First-principles data

CdZnCl₄, 2D form, +2% biaxial strain in its plane by DFT-PBE → total energy per atom referenced to zero strain 3.406 meV atom⁻¹, mean in-plane stress (σxx + σyy)/2 (negative in compression) 0.827 N/m
aluminium triiodide, 2D form, +2% biaxial strain in its plane by PET-MAD-S 1.6 (machine-learned potential) → total energy per atom referenced to zero strain 4.735 meV atom⁻¹, mean in-plane stress (σxx + σyy)/2 (negative in compression) 0.684 N/m
Pb3ZrTi2O9 [P4mm], +2.4% biaxial strain in the (100) plane, other dimensions held by DFT-PBE → total energy per atom referenced to zero strain 7.388 meV atom⁻¹, average in-plane stress (tensile positive) 3.185 GPa
MgZnO₂ [P3m1], +0.8% biaxial strain in the (0001) plane by PBE+D3(BJ) → total energy per atom referenced to zero strain 0.862 meV atom⁻¹, average in-plane stress (tensile positive) 1.499 GPa
Ge₉Si₇ [P3m1], +1.5% biaxial strain in the (10-10) plane, other dimensions held by Tersoff (force field) → total energy per atom referenced to zero strain 6.003 meV atom⁻¹, average in-plane stress (tensile positive) 2.912 GPa
bismuth sulphide, 2D form, +2.4% biaxial strain in its plane by DFT-PBEsol → total energy per atom referenced to zero strain 8.727 meV atom⁻¹, mean in-plane stress (σxx + σyy)/2 (negative in compression) 2.084 N/m
LaYAl2O6 [I-42m], +0.5% uniaxial strain along [001] by SevenNet-l3i5 (machine-learned potential) → total energy per atom referenced to zero strain 0.204 meV atom⁻¹, uniaxial stress (+ tensile, − compressive) 1.220 GPa
B8N7P [Pm], -0.8% uniaxial strain along [010] by GFN1-xTB (tight binding) → total energy per atom referenced to zero strain 0.953 meV atom⁻¹, uniaxial stress (+ tensile, − compressive) -5.726 GPa